{"compound": "ScSn2 contact on AlGaAs2(001)", "method": "r2SCAN with HSE06 band edges", "remark": "this method failed its lab check", "n-type barrier height [eV]": 0.41, "p-type barrier height [eV]": 1.33}
{"compound": "yttrium monosilicide contact on silicon(001), with interfacial Au", "method": "r2SCAN with HSE06 band edges", "remark": "this method failed its lab check", "n-type barrier height [eV]": 0.42, "p-type barrier height [eV]": 0.70}
{"compound": "IrGe contact on silicon(001)", "method": "r2SCAN with HSE06 band edges", "n-type barrier height [eV]": 0.82, "p-type barrier height [eV]": 0.30}
{"compound": "Cu(001) on Hf-ended SrHfO3(101) (orthorhombic perovskite structure)", "method": "r2SCAN+rVV10 with HSE06 band edges", "n-type barrier height [eV]": 2.45}
{"compound": "Er3Si5 contact on O-terminated diamond(001)", "method": "r2SCAN with HSE06 band edges", "remark": "this method failed its lab check; 4f levels left out", "n-type barrier height [eV]": 3.08, "p-type barrier height [eV]": 2.21}
{"compound": "PdCoO2(0001) deposited on rubidium hexachlorotellurate (111)", "method": "r2SCAN+rVV10 with HSE06 band edges", "remark": "this method failed a lab check: a barrier's change between two metals on one substrate", "n-type barrier height [eV]": 1.33, "p-type barrier height [eV]": 1.75}
{"compound": "dicobalt boride (101) deposited on AlGaN2(010) [wurtzite (10-10)]", "method": "r2SCAN+rVV10 with HSE06 band edges", "remark": "this method failed a lab check: a barrier's change between two metals on one substrate", "n-type barrier height [eV]": 1.71, "p-type barrier height [eV]": 2.67}
{"compound": "titanium(0001) deposited on trigonal praseodymium(III) oxide (0001)", "method": "r2SCAN+rVV10 with HSE06 band edges", "remark": "this method failed a lab check: a barrier's change between two metals on one substrate; 4f levels left out", "n-type barrier height [eV]": 0.73, "p-type barrier height [eV]": 4.46}